Mo2 Ni1 Ru3 in P-6m2, hexagonal (strained +6.75% in shear between [11-20] and [1-100]) was studied in GAM (remark: doubtful), where its elastic strain energy equals 21.44 meV per atom and its shear stress equals 6.930 GPa.